DFT results

I1 Sc1 Se1 [#59] by r2SCAN+rVV10 -> highest hole effective mass in any crystal direction 1.591 m_0, splitting between the top two valence bands at the VBM 0.17 eV, limited DOS effective mass of electrons 2.57 m_0
SrCd2As2 [P-3m1] by r2SCAN+rVV10 -> highest hole effective mass in any crystal direction 0.64 m_0, splitting between the top two valence bands at the VBM 0.00 eV, minimum energy separation to the next conduction band for states near the CBM 0.20 eV, minimum splitting between the top two valence bands near the VBM 0.00 eV, mean effective mass m* of the heavier charge carrier 0.36 m_0
ordered Mg0.5Zn0.5Te [#216] by DFT (r2SCAN) -> highest hole effective mass in any crystal direction 0.716 m_0, splitting between the top two valence bands at the VBM 0.00 eV
Ag2 Ba1 S2 [#164] by DFT (r2SCAN) -> highest hole effective mass in any crystal direction 1.30 m_0, splitting between the top two valence bands at the VBM 0.00 eV, minimum energy separation to the next conduction band for states near the CBM 1.59 eV, minimum splitting between the top two valence bands near the VBM 0.00 eV
cubic K2Sn2O3 by r2SCAN+rVV10 -> highest hole effective mass in any crystal direction 0.25 m_0, splitting between the top two valence bands at the VBM 2.32 eV, minimum energy separation to the next conduction band for states near the CBM 0.00 eV, minimum splitting between the top two valence bands near the VBM 2.17 eV
O4 S2 Zn2 [#122] by DFT (r2SCAN) -> highest hole effective mass in any crystal direction 18.81 m_0, splitting between the top two valence bands at the VBM 0.00 eV, minimum energy separation to the next conduction band for states near the CBM 2.13 eV, minimum splitting between the top two valence bands near the VBM 0.00 eV
rock-salt BaSe [Fm-3m] by r2SCAN+rVV10 -> highest hole effective mass in any crystal direction 0.78 m_0, splitting between the top two valence bands at the VBM 0.00 eV, minimum energy separation to the next conduction band for states near the CBM 3.38 eV, minimum splitting between the top two valence bands near the VBM 0.00 eV, abs(E_c↑ − E_c↓) 0.00 eV, absolute VBM offset between spin channels 0.00 eV
Li2BaSiSe4 [I-42m] by r2SCAN+rVV10 -> highest hole effective mass in any crystal direction 1.05 m_0, splitting between the top two valence bands at the VBM 0.46 eV, minimum energy separation to the next conduction band for states near the CBM 1.67 eV, minimum splitting between the top two valence bands near the VBM 0.39 eV